| Crystal | System | Theory | Remark | Mole fraction at the temperature giving a vapor pressure of 1 Torr |
|---|---|---|---|---|
| gaseous Cd2(C12H28NP2Se2)2(Me)2 in the saturated vapor over solid Cd2(C12H28NP2Se2)2(Me)2 (C12H28NP2Se2 has SMILES CC(C)P(=[Se])(N=P([Se-])(C(C)C)C(C)C)C(C)C) | molecular solid, P-1, 1 f.u. per primitive cell | rev-vdW-DF2 | this method missed its lab check on differences between like compounds; melting and decomposition are ignored; this method overstates metal-organics' vapor pressures, on average over tenfold; this functional's sublimation energies depend on the pseudopotentials | 2e-08 |
| gaseous CuC7H12N3 in the saturated vapor over solid Cu2(C7H12N3)2 (C7H12N3 has SMILES C1CN=C2[N-]CCCN2C1) | molecular crystal, space group P21/c, Z = 2 in the primitive cell | PBE0-D4//rev-vdW-DF2 | the same calculation in rev-vdW-DF2 missed its lab check on differences between like compounds; melting and decomposition are ignored; this method overstates metal-organics' vapor pressures, on average over tenfold | 3.3e-14 |